| Formula | Symmetry | Case | Functional | Remark | Result |
|---|---|---|---|---|---|
| In3GaS6 | R3 | -1.5% biaxial strain in the (0001) plane | PBEsol+D3(BJ) | - | direction-averaged hole mass mh (harmonic mean) 0.614 m_e |
| monoclinic RbTlBi₂O₄ | C2 | +2% uniaxial strain along [100] | DFT (PBE) | doubtful | direction-averaged hole mass mh (harmonic mean) 1.863 m_e |
| orthorhombic HfPtS₂Se₂ | Imm2 | - | DFT (PBEsol) | doubtful: the gap is so narrow that the bands may be inverted | direction-averaged hole mass mh (harmonic mean) 0.537 m_e |
| Bi2BrICl4 | - | sheet | DFT (PBEsol) | - | direction-averaged hole mass mh (harmonic mean) 2.702 m_e |
| trigonal ScAl₄GaN₆ | P3m1 | - | DFT-LDA | - | direction-averaged hole mass mh (harmonic mean) 0.876 m_e; shear modulus (VRH average) 89.84 GPa; isotropic Young's modulus in the Voigt–Reuss–Hill (VRH) scheme 233.8 GPa; single-crystal elastic constant C11 347.7 GPa; single-crystal elastic constant C12 131.4 GPa |
| rhombohedral Ga₃PO₇ | R3m | +1% biaxial strain in the (0001) plane | DFT (PBE) | - | direction-averaged hole mass mh (harmonic mean) 3.175 m_e |
| trigonal ordered Ge₀.₂₅Si₀.₇₅C | P3m1 | -1.5% uniaxial strain along [0001] | GLLB-SC | - | direction-averaged hole mass mh (harmonic mean) 0.521 m_e |
| tetragonal ordered Ge₂.₅Si₀.₅N₄ | I4̄ | - | DFT-LDA | doubtful | direction-averaged hole mass mh (harmonic mean) 1.397 m_e |